gaseous Nb(OEt)3, name: triethoxoniobium
functional: ωB97M-V//ωB97X-D3(BJ)
remark: the ion is at best metastable
Nb 4d character of the excess-electron orbital in the relaxed anion: 49 %
Nb 5s character of the excess-electron orbital in the relaxed anion: 45 %
r.m.s. radius of the attached electron's orbital in the geometry-optimised anion: 2.3 Å

gaseous NbI4, name: niobium tetraiodide
functional: ωB97M-V//ωB97X-D3(BJ)
Nb 4d character of the excess-electron orbital in the relaxed anion: 68 %
I 5p character of the excess-electron orbital in the relaxed anion: 28 %
r.m.s. radius of the attached electron's orbital in the geometry-optimised anion: 1.9 Å

gaseous NbOBr3, name: tribromooxoniobium
functional: ωB97M-V//ωB97X-D3(BJ)
Nb 4d character of the excess-electron orbital in the relaxed anion: 69 %
Br 4p character of the excess-electron orbital in the relaxed anion: 24 %
fraction of the relaxed anion's excess-electron orbital outside the occupied free-atom shells: 6 %
r.m.s. radius of the attached electron's orbital in the geometry-optimised anion: 1.7 Å

gaseous Nb(NtBu)(OH)3, name: (tert-butylimido)trihydroxoniobium
functional: ωB97M-V//ωB97X-D3(BJ)
Nb 4d character of the excess-electron orbital in the relaxed anion: 68 %
Nb 5s character of the excess-electron orbital in the relaxed anion: 12 %
O 2p character of the excess-electron orbital in the relaxed anion: 7 %
fraction of the relaxed anion's excess-electron orbital outside the occupied free-atom shells: 6 %
r.m.s. radius of the attached electron's orbital in the geometry-optimised anion: 1.6 Å

gaseous Nb(NtBu)H3, name: (tert-butylimido)trihydridoniobium
functional: ωB97M-V//ωB97X-D3(BJ)
Nb 4d character of the excess-electron orbital in the relaxed anion: 84 %
H 1s character of the excess-electron orbital in the relaxed anion: 7 %
fraction of the relaxed anion's excess-electron orbital outside the occupied free-atom shells: 4 %
r.m.s. radius of the attached electron's orbital in the geometry-optimised anion: 1.5 Å

gaseous Nb(SH)4, name: tetrakis(sulfanyl)niobium
functional: ωB97M-V//ωB97X-D3(BJ)
remark: a ground state's spin is unsure
Nb 4d character of the excess-electron orbital in the relaxed anion: 72 %
S 3p character of the excess-electron orbital in the relaxed anion: 19 %
fraction of the relaxed anion's excess-electron orbital outside the occupied free-atom shells: 5 %
r.m.s. radius of the attached electron's orbital in the geometry-optimised anion: 1.7 Å